With r²SCAN, we obtain for a substitutional Ti impurity at the Si site in CoSi2 (cobalt disilicide) in Fm-3m, no. 225 (remark: not checked against measurements) an E_sol(Ti), μ_Ti = E_bulk(Ti), μ_Si = E_bulk(Si) of -0.12 eV.

With r2SCAN+rVV10, we obtain for a free-standing (001) film of 6 cation layers cut from tetragonal (P42/nmc) ZrO2 (indexed on a 3.6 × 3.6 × 5.2 Å cell, with 2 × (O replaced by 2 F) on each face per 26 Å² cell) (remark: not checked against measurements; it may have no barrier to the lower form; only metastable) a mean cation q_Bader (cation layer 1 from the higher-E_vac face) of 2.72 e, a mean cation q_Bader (cation layer 2 from the higher-E_vac face) of 2.70 e, a mean cation q_Bader (cation layer 3 from the higher-E_vac face) of 2.69 e, a mean cation q_Bader (cation layer 4 from the higher-E_vac face) of 2.70 e, a mean cation q_Bader (cation layer 5 from the higher-E_vac face) of 2.70 e and a mean cation q_Bader (cation layer 6 from the higher-E_vac face) of 2.73 e.

Calculations on charge-compensated Yb-doped tetragonal ZrO2 (P42/nmc) with Yb on 18.8% of cation sites and vacancies on 4.69% of O sites (stress-free, one quasi-random Zr26Yb6O61 cell) with HSE06 on r2SCAN+rVV10 geometries (remark: not checked against measurements; the polar phase is strongly distorted; nearer to cubic than to tetragonal; 4f levels left out) yield an offset of the highest occupied level from that of the polar Pca2_1 phase, aligned at the anions of 0.02 eV and a CBO with respect to the polar Pca21 phase, aligned at the anions of 0.30 eV.

With LAK + Landauer transport, we obtain for the bcc W(110) / δ-Ni2Si(010) junction (listed from the bottom up, matched at 9:2 surface cells, strained by up to 2.1%, each crystal's close-packed rows turned from the last one's by 6°) (remark: the same calculation in r2SCAN missed its lab check on sharp joins of pure metals; an idealized interface) an areal resistance of 2.73 fΩ m², a mean electron reflection probability for incidence from the lower W of 65.3 %, a mean reflection probability, electrons incident from upper Ni2Si of 65.5 % and a Landauer G/A of 0.2399 ×10¹⁵ S/m².

With PBEsol on r2SCAN+rVV10 geometries, we obtain for rutile-phase TiO2 containing 1 Zn in place of Ti and 1 vacant O site per 12 formula units (lowest arrangement found, stress-free, space group Pm, the ideal rutile cell's axes a ≤ b) (remark: not checked against measurements) an average oxygen Born charge along a of -2.88 e, an average Born effective charge of O along the b axis of -2.88 e and an average Born effective charge of O along the c axis of -3.43 e.

With rev-vdW-DF2, we obtain for an antiparallel bilayer of PtSe2 on HfSe2 midway between AbC AcB and AbC BaC stacking (sites lettered from the bottom, anions in capitals, strained to a common lattice) (remark: not checked against measurements) an electrostatic potential difference (vacuum above minus vacuum below) of -66.8 mV.

Calculations on an O atom (bonded to 1 Ga and 3 Zn; 3.93 Å from the defect) at interstitial H (charge +1; as a hydroxyl; nearest metals Zn at 2.4 Å, In at 2.6 Å, In at 2.7 Å, Zn at 2.9 Å and Zn at 3.0 Å) in a-InGaZnO4 (cooling rate 3 K/ps) with LAK on r2SCAN geometries (remark: such values missed their lab check; a learned potential made the glass) yield an electric quadrupole coupling constant C_Q of the O-17 nucleus of 1.70 MHz.

Calculations on Br adsorbed on clean NiAl(110), coverage 13.0 nm⁻² (0.92 nm² cell) with r2SCAN+rVV10 (remark: a rebuilt layer, which a real surface needn't reach) yield a no. of broken back bonds (whole cell) of 12.